Formula, System, Method, Remark, Quadrupole coupling C_Q of ¹¹⁵In [MHz]
amorphous indium gallium zinc oxide with an atomic ratio of In:Ga:Zn = 4:1:1, "In atom (bonded to 5 O at 2.02 to 2.23 Å), pristine structure from quench run 6", r²SCAN with semicore states, "such values missed their lab check, which had only other elements; a learned potential made the glass; the sign means little, as η is near 1", -174